DFT results

GGA-PBEsol predicts that a Bi-on-Ti substitution (Bi_Ti) in natisite-type lithium titanium silicate (1-in-4 replacement) has a lattice constant a of 6.519 Å, a lattice constant c of 4.465 Å, a mean distance from the doped site to its nearest neighbour of 2.063 Å and a change in volume per atom of 4.480 %.

GGA-PBEsol predicts that a Ga-on-Zn substitution (Ga_Zn) in ZnGeN2 (zinc germanium nitride) [R3m] (1-in-7 replacement) has a lattice constant a of 3.209 Å, a lattice constant c of 15.65 Å, a mean distance from the doped site to its 4 nearest neighbours of 1.936 Å and a change in volume per atom of 0.931 %.